DFT results

HfZr4N (001) surface (C2/c)
functional: r2SCAN
surface energy: 2.1 J/m2

LiBC (P63/mmc), (11-20) surface
functional: r2SCAN
remark: about 0.9 eV more on a face of like energy
ionization potential (semilocal DFT): 3.85 eV
E_vac − E_CBM (semilocal DFT): 2.78 eV

V6Fe7 (R-3m)
functional: r2SCAN
ΔEf: 0.0 eV atom⁻¹

Zr2CuSb3 (P-4m2)
functional: r²SCAN+rVV10
net magnetic moment μ: 0.0 μB per atom

Ba2LaSbO6 (R-3)
functional: HSE06
remark: without LO-TO splitting
ω_max(Γ): 734 cm^-1

Ba5Bi3O (I4/mcm)
functional: r2SCAN
net magnetic moment μ: 0.0 μB per atom

Te2SeO7 (Pmn2_1), chromium at the tellurium position (CrTe)
functional: r²SCAN+rVV10, against HSE06's band edges
donor depth below Ec: 3.45 eV
defect acceptor level above the valence band edge: 1.38 eV
min(ET − EV, EC − ET) for the deepest defect level: 2.17 eV
defect-related photoluminescence (PL) peak energy: 0.00 eV
classical barrier for nonradiative carrier capture: 0.01 eV

Ir2MnSi (I4/mmm)
functional: r²SCAN, from the Fermi surface
average plasma frequency ωp: 3.44 eV